DFT results

We ran HSE06@PBE on a chalcopyrite Ga2PAs(110) slab (thickness t = 9.8 Å) and found that its computed lowest direct band-gap energy E_dir is 1.853 eV. As measured, GaP0.5As0.5 (alloy, F-43m) has a smallest direct gap of 2.04 eV (polycrystal, 1e+17 carriers per cm³, 300 K, electroreflectance).

When rhombohedral ZnGeBr6 (R3) is calculated with PET-MAD-S 1.6+D3(BJ) (machine-learned potential), the formation energy per atom is -0.91 eV per atom.

We ran DFT (PBE) on Sc2AlN3 (P-3m1) and found that its computed electronic band gap is 0.43 eV.

We ran DFT-LDA on monoclinic C3Si3N8 (Pm) and found that its formation energy per atom is -0.37 eV per atom.